crystal & symmetry & functional & remark & result \\
\hline
K2MnPdF6 & P21/c & r2SCAN+U & - & largest local moment 4.10 μB; net magnetization 0.24 T; energy change from FM to the most stable non-FM ordering 52 meV per magnetic atom \\
UTaO$_5$ & P222$_1$, orthorhombic & r2SCAN+rVV10 & - & largest local moment 0.86 μB; net magnetization 0.00 T; energy change from FM to the most stable non-FM ordering -10 meV per magnetic atom \\
CoNiP & F-43m, cubic & r²SCAN & - & largest local moment 0.75 μB; net magnetization 0.00 T; absolute spin polarisation at the Fermi level 0.0 %; energy change from FM to the most stable non-FM ordering -19 meV per magnetic atom \\
EuOs$_4$B$_4$ & P4$_2$/nmc, tetragonal & GGA-PBE & - & largest local moment 6.42 μB; net magnetization 0.00 T; absolute spin polarisation at the Fermi level 0.0 %; energy change from FM to the most stable non-FM ordering -2 meV per magnetic atom \\
Cr$_3$Ir$_4$O$_{14}$ & Pnnm, orthorhombic & r2SCAN+U & the magnetic order is undecided & largest local moment 2.24 μB; net magnetization 0.00 T; absolute spin polarisation at the Fermi level 0.0 %; energy change from FM to the most stable non-FM ordering -34 meV per magnetic atom \\
Na$_2$LaFeO$_6$ & P2$_1$/m, monoclinic & r2SCAN+U & the magnetic order is undecided & largest local moment 2.30 μB; net magnetization 0.45 T \\
GdHO (gadolinium hydride oxide) & Pnma, orthorhombic & GGA-PBE & - & largest local moment 6.78 μB; net magnetization 0.00 T; energy change from FM to the most stable non-FM ordering -8 meV per magnetic atom \\
Li$_2$CrMoS$_4$ & P2/c, monoclinic & r²SCAN & - & largest local moment 2.69 μB; net magnetization 0.00 T \\